DFT results

When rhombohedral In$_3$Al$_2$P$_4$Bi (space group R3m) is calculated with HSE, the calculated smallest direct gap is 0.339 eV. We ran PET-OMat-S (machine-learned potential) on monoclinic Ba$_2$SrPbSe$_4$ (space group P2/m) (+2.25% (001) biaxial strain) and found that its energy relative to the unstrained cell is 6.260 meV/atom and its mean in-plane stress, positive in tension is 1.293 GPa.